Q: What does r2SCAN give for an O atom (bonded to 2 In and 2 Zn; 2.90 Å from the defect) at an O vacancy holding one H (charge +1; as H on metal; the missing O was bonded to 2 In and 2 Zn; nearest metals Zn at 1.7 Å, In at 2.2 Å, In at 2.5 Å, Zn at 2.7 Å and Ga at 3.2 Å) in amorphous In-Ga-Zn-O (In:Ga:Zn = 1:1:2) (remark: such values missed their lab check; a learned potential made the glass)?
A: The quadrupole coupling C_Q of ¹⁷O is 2.41 MHz and the field-gradient asymmetry η is 0.72.

Q: What does ωB97M-V/SMD//B3LYP-D4 with 12 explicit outer waters and a learned potential's vibrations give for the aqueous conversion of [Ti(C2H3O2)2(OH)3]⁻ (octahedral, singlet, ligand bound by 3 carboxyl O) to [TiO(C2H3O2)2(OH)]⁻ (octahedral, singlet, ligand bound by 4 carboxyl O) (balanced by liquid water; ligand, in any protonation state: acetate) (remark: not checked against measurements; unsure by about 10 kJ/mol)?
A: The standard Gibbs energy change at 25 °C is 6.0 kJ/mol.

Task: estimate the r2SCAN result for Sn migration by the vacancy mechanism in ScAl [Pm-3m] (starting from Sn on Sc's site and a vacancy of Sc, whose lowest pair has Sn moved to Al's site).
Answer: Bader charge of Sn (at the transition state) -1.73 e, magnetic moment of Sn (at the transition state) 0 μB, relaxation volume (at the transition state) 0.9 Å³, shortest Sn-Sc distance (at the transition state) 2.81 Å and shortest Sn-Al distance (at the transition state) 2.86 Å

Task: estimate the LAK on r²SCAN geometries result for bulk GaP (F-43m) in which Se substitutes for 6.25% of the P (N_Se = 1.5×10²¹ cm⁻³) (neutral dopants arranged periodically, fixed undoped r2SCAN cell, without spin-orbit interaction) (remark: the same calculation in HSE06 missed its lab check; the sampled k-points may miss some valleys).
Answer: Fermi level above the valence band edge 2.561 eV, optical effective mass of the electrons 0.432 m_e and unscreened plasma energy 2.22 eV

Task: estimate the rev-vdW-DF2 result for HCl(ads) → Cl(ads) + H(ads) on CoSi<sub>2</sub>(111) (Si termination) with 9.9 Cl nm⁻² preadsorbed (supercell area of 1.12 nm²) (remark: the layer has a lower arrangement that the search missed; the surface itself rearranges; counts from the reactant's rearranged layer; may include a further rebuilding of the surface).
Answer: Cl-H distance in the transition state (breaking bond) 1.55 Å, magnitude of the transition state's imaginary frequency (rigid slab) 780 cm-1, net Bader charge on the adsorbate in the transition state -0.27 e and zero-point correction to the forward barrier -0.08 eV

Q: What does LAK with a full core hole on r²SCAN geometries give for an O atom (neighbours Zn at 1.90 Å (which has 4 O), In at 2.04 Å (6 O), In at 2.08 Å (5 O)) in amorphous In-Ga-Zn-O (In:Ga:Zn = 2:1:2) (quenched sample no. 5, free of defects, convolved with a 1 eV broadening function, energies calibrated on the observed peak of ZnO) (remark: not checked against measurements; a learned potential made the glass)?
A: The peak cross-section of the O K-edge absorption (1st of 3 peaks) is 0.95 Mb, the peak cross-section of the O K-edge absorption (2nd of 3 peaks) is 0.81 Mb and the peak cross-section of the O K-edge absorption (3rd of 3 peaks) is 0.61 Mb.

Q: What does RPBE//r²SCAN+rVV10 give for the etch reaction CoCl2(s) + 2 HNMe2(g) → Co(NMe2)2(g) + 2 HCl(g) of bulk CoCl2 [R-3m] (remark: only r2SCAN+rVV10 has a lab check's verdict)?
A: The overall reaction energy per atom removed is 2.69 eV.

Task: estimate the PBEsol on HSE06 geometries result for the Mn<sub>Ga</sub>-Sc<sub>Ga</sub> associate in α-GaN (charge +1, spin 3/2, about Cs symmetry, nucleus: N with 1 Mn at 1.96 Å and 3 Ga at 1.97 to 1.98 Å, 1.96 Å from the atom with the most spin).
Answer: isotropic ¹⁴N hyperfine coupling a 6.65 MHz, axial ¹⁴N hyperfine coupling b (A∥ = a + 2b) 1.53 MHz, quadrupole coupling eQVzz/h of ¹⁴N -1.19 MHz and net spin on the atom (in its Voronoi cell) 0.103 electrons

Q: What does HSE06 on r²SCAN+rVV10 geometries give for polar orthorhombic (Pca21) HfO2 with Gd on 12.5% of the cation sites and compensating vacancies on 3.12% of the O sites ((001) film at -2% biaxial strain, one quasi-random Hf28Gd4O62 cell, uniform polarization reversal with oxygen crossing the cation planes, through Pbcm) (remark: 4f levels left out)?
A: The computed band gap (at the transition state) is 4.55 eV.

Task: estimate the rev-vdW-DF2 result for the reaction RhCp(CO)2* → RhCp(CO)* + CO* on Rh(211) (remark: this method missed its lab check; a bond is so stretched that an adsorbate may be little more than its pieces; the path may not begin at the reactant's pose; it probably has a faster way to split).
Answer: activation barrier from the adsorbed reactant 0.18 eV

Task: estimate the LAK ΔSCF on r²SCAN geometries result for a Zn atom (neighbours O at 1.97, 2.03, 2.04, 2.12 and 2.48 Å; nearest metal Ga at 2.87 Å) in a-Ga-Zn-O (cation ratio Ga:Zn = 1:1) (defect-free, melt-quenched sample 7) (remark: not checked against measurements; a learned potential made the glass).
Answer: core-level Zn 2p binding-energy shift (relative to its element's mean in the defect-free film) 0.31 eV

Q: What does r²SCAN+rVV10 give for the point defect Ta<sub>i</sub> in ordered Mg<sub>0.5</sub>Zn<sub>0.5</sub>Se [P-4m2] (ordered alloy) (remark: the spin is unsure; a lower state may be missing)?
A: The local moment on the Ta atom (charge +3, in its PAW sphere) is 1.26 μB, the local moment on the Ta atom (charge +2, in its PAW sphere) is 1.74 μB, the local moment on the Ta atom (charge +1, in its PAW sphere) is 1.27 μB and the local moment on the Ta atom (charge 0, in its PAW sphere) is 0.55 μB.

Task: estimate the RPBE on rescaled rev-vdW-DF2 geometries result for a single W_N substitution 4.3 Å below the (100) surface of TiN (W does not stay on-site when relaxed) (remark: the same calculation in rev-vdW-DF2 missed its lab check on pure metals).
Answer: substitution energy (W taken from solid W, N returned to gaseous NH3 minus 3/2 H2) 10.08 eV

Task: estimate the LC-ωPBE-D3(BJ)/SMD//B3LYP-D4 result for the reaction of HF with the hafnium silicate model compound HfF<sub>3</sub>-OSi(OH)<sub>3</sub> to break the Hf–O bond under aqueous conditions (3 additional explicit H₂O, etchant at 1 mol L⁻¹, path starting with binding of the new group at the metal center) (remark: this method missed its lab check; the change with temperature is unreliable; the metal has fewer neighbors than in many solids, so may react far more easily than its film; the metal may hold too few waters; ωB97M-V's barriers on metals are below measured ones; forms with a further bridge, which can be much lower, were left out).
Answer: log10 of the Eyring rate per bond in s⁻¹ (80 °C, 1 mol/L of etchant) 7.8

Q: What does r²SCAN+rVV10 give for the band of the antisymmetric deformation of CH3 bonded to C (4 modes per cell) at the reacting site after the step O-HfCl3* + iPrOH → O-HfCl2(OiPr)* + HCl (earlier: HfCl4 binds at O-H and loses Cl as HCl) on α-cristobalite SiO2(101) with 4.9 single silanols per nm² (1.6 nm² cell) (remark: such values missed their lab check in r2SCAN+rVV10; the product may have lower forms)?
A: The harmonic wavenumber of the band's lowest mode is 1462 cm-1 and the harmonic wavenumber of the band's highest mode is 1493 cm-1.

Task: estimate the r2SCAN result for Hf<sub>0.5</sub>Zr<sub>0.5</sub>O<sub>2</sub> in the polar orthorhombic Pca2_1 structure with Se substituted on 3.12% of the anion sites (stress-free boundary conditions, one quasirandom Hf<sub>16</sub>Zr<sub>16</sub>O<sub>62</sub>Se<sub>2</sub> simulation cell, whole-cell polarization switching that swaps polar and spacer layers) (remark: the same calculation in r2SCAN+rVV10 missed its lab check; real films switch at far lower fields).
Answer: intrinsic coercive field from the path's steepest slope (forward) 13.7 MV/cm and intrinsic coercive field from the path's steepest slope (backward) 8.8 MV/cm

Task: estimate the HISS result for interstitial O near the interface of amorphous HfO2 on amorphous InGaZn4O7 (0.5 Å into the amorphous InGaZn4O7 from interface 1, bonded to 2 O at charge +2, bonded to 2 Hf + 1 Zn at charge -2) (remark: one site in one model; a metastable level in HSE06; includes a wider rearrangement of the stack; the defect moves or rebonds away from this site; the same calculation in HSE06 missed its lab check).
Answer: transition level above valence band of amorphous InGaZn4O7 (-1/-2) 2.20 eV

Q: What does r2SCAN give for Na migration by the vacancy mechanism in NbN [P-6m2] (on Nb's site, paired with a vacancy of Nb) (remark: this method missed its lab check; a structure wasn't relaxed in its final electronic state)?
A: The activation energy of diffusion at a fixed vacancy concentration is 2.05 eV.

Task: estimate the RPBE on rescaled r²SCAN geometries result for O at a vacancy trap on the C sublattice of CNTi<sub>2</sub> [I4<sub>1</sub>/amd] (O–Ti coordination 6, one N shifted from its own site onto the C sublattice, vacancy formation included, O supplied by H<sub>2</sub>O giving off H<sub>2</sub>, removed C referenced to the element) (remark: not checked against measurements).
Answer: solution energy (without zero-point energy) -0.79 eV and solution energy (with zero-point energy from r2SCAN) -1.01 eV

Q: What does LDA on rescaled PBEsol geometries give for the step edge parallel to [1-12] between (110) terraces of Cu [Fm-3m] (not reconstructed, height of one monolayer) (remark: not checked against measurements; not resolved from the numerical error)?
A: The step-step repulsion coefficient A (in an energy per length of A/w² for terraces of width w) is 2 meV Å.

Task: estimate the ωB97M-V/SMD//B3LYP-D4 with 12 explicit outer waters result for the aqueous equilibrium [Ag(SO4)(H2O)3]⁻ + SO4²⁻ ⇌ [Ag(SO4)2(H2O)]³⁻ + 2 H2O (ligand, in any protonation state: sulfate) (remark: this method missed its lab check; the method's mean absolute error on like measurements is 2.5 log units).
Answer: log10 of the binding constant at 25 °C -2.5 and standard Gibbs energy of reaction at 25 °C 14.4 kJ/mol

Task: estimate the RPBE//rev-vdW-DF2 result for Ta(CH<sub>3</sub>O)<sub>4</sub>N* + H* → Ta(CH<sub>3</sub>O)<sub>3</sub>N* + CH<sub>3</sub>OH* on the N-terminated ε-TaN(10-11) surface (remark: this method puts whole depositions too far uphill).
Answer: reaction energy (each species adsorbed separately) 0.45 eV

Task: estimate the r²SCAN+rVV10 result for the reaction Si4H10(g) → Si2H5* + Si2H5* (dissociative adsorption) at neighbouring atoms of two dimers in one row (bare Si and bare Si) on otherwise hydrogen-terminated Si(001) 2x1 surface (2.36 nm² supercell).
Answer: length of the new Si-Si bond in the product (shorter of two) 2.34 Å and length of the new Si-Si bond in the product (longer of two) 2.36 Å

Task: estimate the r2SCAN result for an In atom (neighbours O at 2.06, 2.09, 2.14, 2.16 and 2.40 Å; nearest metal Zn at 3.26 Å; 3.02 Å from the defect) at interstitial H (charge +1; as a hydroxyl; nearest metals Zn at 2.6 Å, In at 2.7 Å, In at 3.0 Å, In at 3.0 Å and In at 3.0 Å) in amorphous In-Ga-Zn-O (In:Ga:Zn = 2:1:1) (remark: not checked against measurements; a learned potential made the glass; includes a lasting rearrangement of the glass; without the cell's charged background, about 0.2 eV higher per unit of positive charge; with the core hole its sign may differ).
Answer: initial-state In 1s binding-energy shift (relative to its element's mean in the defect-free film) 0.12 eV and initial-state In 1s binding-energy shift (relative to the same atom without the defect) 0.37 eV

Q: What does LAK on r²SCAN geometries give for wurtzite CdS (P6₃mc) in which Al replaces 6.25% of the Cd atoms, a dopant density of 1.2×10²¹ cm⁻³ (periodic doping, neutral charge state, lattice vectors held at pristine r2SCAN+rVV10 values, SOC off) (remark: not checked against measurements)?
A: The dopant scattering potential for electrons (rms matrix element times cell volume, between states 0.47 Å⁻¹ apart and 0.85 eV from the band edge) is 75 eV Å³.

Task: estimate the optB88-vdW//rev-vdW-DF2 result for the reaction Ti(N(CH3)2)2Cl2* → Ti(N(CH3)2)2Cl* + Cl* on Al-terminated γ-TiAl(110) precovered with 3.7 CH3CH(CH2)CH3 per nm² (supercell area of 1.37 nm²) (remark: the same calculation in rev-vdW-DF2 missed its lab check on clean surfaces' barriers; the surface itself rearranges; the layer rearranges into a higher form than its reference, and a lower one may exist; may include a further rebuilding of the surface; getting through the layer probably has a higher barrier).
Answer: activation barrier from the adsorbed reactant 1.75 eV and energy of the transition state relative to the gas-phase reactant 0.97 eV

Task: estimate the HSE06 result for the Sc<sub>Hf</sub>-H<sub>i</sub> associate in ordered Hf<sub>0.5</sub>Zr<sub>0.5</sub>O<sub>2</sub> [Pc] (atomically ordered alloy, global-minimum geometry for each charge state q) (remark: the supercell may bias an open shell's anisotropy; not checked against measurements).
Answer: slope of the formation energy with tensile biaxial strain in the (001) plane (charge +1, Fermi level at the valence band top) -6 meV/% and slope of the formation energy with tensile strain under uniaxial stress along [100] (charge +1, Fermi level at the valence band top) -8 meV/%

Q: What does optB88-vdW//rev-vdW-DF2 give for Al(CH3CH(CH2)CH3)3 adsorbed on Al/Ni-terminated NiAl(110) precovered with 6.1 Cl per nm² (supercell area of 1.64 nm²) (remark: the same calculation in rev-vdW-DF2 missed its lab check on clean surfaces; the layer rearranges into a higher form than its reference, and a lower one may exist; an adsorbed state may be short-lived; it may split as it lands; the search may have missed a lower arrangement of the layer; it binds differently on the clean surface)?
A: The change in adsorption energy from the clean surface (positive if weaker) is 0.05 eV.

Q: What does transition-state theory on RPBE with PBEsol's prefactor give for a lone Os ad-atom on Pd(111) (remark: the same calculation in r2SCAN+rVV10 missed its lab check on barriers; functionals disagree on its spin; the slab's magnetism may be an artefact)?
A: The rate per path of hopping in the easiest direction (25 °C) is 7.1e+10 s⁻¹.

Q: What does r2SCAN give for Be migration by the interstitial mechanism in MoP [P-6m2] (remark: not checked against measurements)?
A: The migration barrier (along [001]) is 2.08 eV, the upper bound on the migration barrier (in all three dimensions) is 3.50 eV and the solution energy at the highest saddle (against bulk Be) is 3.33 eV.

Task: estimate the r2SCAN result for Ga-doped polar orthorhombic Hf<sub>0.25</sub>Zr<sub>0.75</sub>O<sub>2</sub> (Pca2₁) with Ga on 6.25% of cation sites and charge-compensating vacancies on 1.56% of O sites (zero stress, single Zr<sub>23</sub>Hf<sub>7</sub>Ga<sub>2</sub>O<sub>63</sub> SQS, single domain, axis 1 ∥ long axis, axis 3 ∥ P (fluorite reference)) (remark: not checked against measurements).
Answer: piezoelectric constant e33 -1.11 C/m², piezoelectric constant e31 -1.69 C/m², piezoelectric constant e32 -1.74 C/m², piezoelectric constant e15 -0.28 C/m² and piezoelectric constant e24 0.96 C/m²

Task: estimate the r²SCAN+rVV10 on rescaled r²SCAN geometries result for the point defect Cl<sub>i</sub> in Al<sub>3</sub>Ni<sub>2</sub> [P-3m1] (preferred site, Cl from HCl with H<sub>2</sub> evolution) (remark: not checked against measurements; the lowest interstitial has a host atom off its site, which may take a high barrier to reach; in the undisturbed crystal it would dissolve less, bind to vacancies much more strongly and perhaps move faster).
Answer: solution energy (without zero-point energy) 2.77 eV and solution energy (with zero-point energy from r2SCAN) 2.76 eV